Calculated properties

[B2GP-PLYP-D3(BJ)//ωB97X-D3(BJ)] gaseous MoCp(allyl)⁺, quartet, cation of: (allyl)(cyclopentadienyl)molybdenum (remark: a ground state's spin is unsure): doublet–quartet electronic energy gap (ED − EQ) = -0.11 eV
[ωB97M-V//ωB97X-D3(BJ)] gaseous TiH, name: titanium monohydride (remark: the doublet is spin-contaminated, so the true gap may differ much): doublet–quartet electronic energy gap (ED − EQ) = 0.35 eV
[B2GP-PLYP-D3(BJ)//ωB97X-D3(BJ)] gaseous RuH2Cl2⁺, quartet, rearranged, cation of: dichlorodihydridoruthenium: doublet–quartet electronic energy gap (ED − EQ) = 0.59 eV
[PBE0-D3(BJ)//ωB97X-D3(BJ)] gaseous ReI4, name: rhenium tetraiodide: doublet–quartet electronic energy gap (ED − EQ) = 0.19 eV
[B2GP-PLYP-D3(BJ)//ωB97X-D3(BJ)] gaseous TaBr⁺, quartet, cation of: tantalum monobromide (remark: the doublet is spin-contaminated, so the true gap may differ much): doublet–quartet electronic energy gap (ED − EQ) = 0.31 eV
[ωB97M-V//ωB97X-D3(BJ)] gaseous MoCl(CO)2, name: dicarbonylchloromolybdenum (remark: a ground state's spin is unsure): doublet–quartet electronic energy gap (ED − EQ) = 0.17 eV
[B2GP-PLYP-D3(BJ)//ωB97X-D3(BJ)] gaseous ReF4, name: rhenium tetrafluoride (remark: the doublet is spin-contaminated, so the true gap may differ much): doublet–quartet electronic energy gap (ED − EQ) = 0.32 eV
[ωB97M-V//ωB97X-D3(BJ)] gaseous CoOCl2, name: dichlorooxocobalt (remark: the doublet is spin-contaminated, so the true gap may differ much): doublet–quartet electronic energy gap (ED − EQ) = 0.43 eV
[r²SCAN-D4//ωB97X-D3(BJ)] gaseous MnMe(CO)2⁻, quartet, anion of: dicarbonyl(methyl)manganese (remark: the doublet is spin-contaminated, so the true gap may differ much): doublet–quartet electronic energy gap (ED − EQ) = 0.05 eV
[B2GP-PLYP-D3(BJ)//ωB97X-D3(BJ)] gaseous RhI⁺, quartet, cation of: rhodium monoiodide (remark: the doublet is spin-contaminated, so the true gap may differ much; a ground state's spin is unsure): doublet–quartet electronic energy gap (ED − EQ) = 0.17 eV
[PBE0-D3(BJ)//ωB97X-D3(BJ)] gaseous RhF5⁺, quartet, cation of: rhodium pentafluoride: doublet–quartet electronic energy gap (ED − EQ) = 0.45 eV
[ωB97M-V//ωB97X-D3(BJ)] gaseous Mo(allyl)2⁻, quartet, anion of: bis(allyl)molybdenum (remark: a ground state's spin is unsure): doublet–quartet electronic energy gap (ED − EQ) = 0.14 eV
[ωB97M-V//ωB97X-D3(BJ)] gaseous MoCpBr⁺, quartet, cation of: bromo(cyclopentadienyl)molybdenum (remark: the doublet is spin-contaminated, so the true gap may differ much): doublet–quartet electronic energy gap (ED − EQ) = 0.54 eV
[r²SCAN-D4//ωB97X-D3(BJ)] gaseous NbMe3⁻, quartet, anion of: trimethylniobium (remark: the doublet is spin-contaminated, so the true gap may differ much): doublet–quartet electronic energy gap (ED − EQ) = 0.34 eV
[ωB97M-V//ωB97X-D3(BJ)] gaseous Fe(PF3)2⁻, quartet, anion of: bis(trifluorophosphine)iron (remark: the doublet is spin-contaminated, so the true gap may differ much): doublet–quartet electronic energy gap (ED − EQ) = 0.32 eV
[ωB97M-V//ωB97X-D3(BJ)] gaseous PdCl2⁺, quartet, cation of: palladium dichloride (remark: the doublet is spin-contaminated, so the true gap may differ much): doublet–quartet electronic energy gap (ED − EQ) = 0.19 eV